At the HSE06 level, a neutral Cd interstitial in CdZn3S3Te (space group Cm) (32-atom cell) shows a theoretical largest gap near E_F of 1.069 eV and a theoretical HOMO-LUMO gap of 1.069 eV.
According to BEEF-vdW, gold at a substitutional site in rhombohedral Sb (1 in every 32 substituted) (remark: doubtful: it includes the strain energy of another functional's geometry) has a substitutional energy of 0.65 eV.
According to MS2, neutral scandium on the yttrium site (site 1 of 2) in ordered YSc0.5Al0.5N2 (space group #82) (40-atom supercell, referenced to the pure elements) (remark: doubtful: it includes the strain energy of another functional's geometry) has a formation energy of -0.16 eV.
At the PBEsol level, a substitutional bromine impurity at the chlorine site in KClF2 (space group #166) (1 in every 8 substituted) shows a substitutional energy of -0.39 eV.
At the r2SCAN level, Ge substituting for Al in Hf2RhAl3 (space group R-3m) (16.7% Ge) shows an a of 5.248 Å, a cell length c of 12.48 Å, an average distance from the impurity site to the 6 nearest atoms of 2.618 Å and a per-atom volume change ΔV/V_0 of -0.618 %.
According to r2SCAN, Al5Ni2La (space group #71) has a formation energy of -0.64 eV per atom.
At the HSE06 level, a substitutional phosphorus impurity at the arsenic site in Al3CuAs2Se2 (space group #115) (1 in every 8 substituted) shows a theoretical largest gap near E_F of 2.029 eV and a theoretical HOMO-LUMO gap of 2.029 eV.
According to r2SCAN, the (100) AlIr2TaSr surface (space group #119) (film thickness 4.2 Å) has a near-Fermi-level density of states (DOS, window half-width ≈ 0.2 eV) of 0.697 states/eV per atom.
At the r2SCAN level, the (101) surface of Fe2Co4CGe2 (space group I4/mmm) (12.4 Å film) shows a near-Fermi-level density of states (DOS, window half-width ≈ 0.2 eV) of 0.808 states/eV per atom, a spin polarization P close to the Fermi level of -42.20 % and a maximum spin magnetic moment on a single atom of 2.557 μ_B.
According to BLYP+U, the (001) AlTi2O5 surface (space group #63) (film thickness 4.8 Å) has a theoretical VBM–CBM gap of 0.00 eV.
At the DD-r2SCANH level, NbCa2N3 (space group #15) shows a theoretical VBM–CBM gap of 2.33 eV.
According to TM, the (010) SrH2PbO2Br2 surface (space group #8) (film thickness 4.0 Å) has an ionization potential of 5.75 eV.
According to PBEsol, neutral yttrium on the magnesium site (site 2 of 3) in Y4Mg5Ca (space group #123) (calculated in a cell of 40 atoms) has a near-Fermi-level density of states (DOS, window half-width ≈ 0.4 eV) of 1.058 states/eV per atom.
At the mBEEF level, a neutral missing hydrogen atom in HC2N3 (space group #36) (calculated in a cell of 48 atoms) shows a total spin moment m_s of the cell of 1 μ_B and a maximum spin magnetic moment on a single atom of 0.573 μ_B.
At the PBEsol level, the (001) surface of Ca3Ni4In4 (space group I-43m) (7.7 Å film) shows a surface energy σ of 1.23 J/m².
At the SevenNet-l3i5 (machine-learned potential) level, ordered Ga0.8Al0.2As0.8Sb0.2 (space group #160) shows a formation energy of -0.32 eV per atom.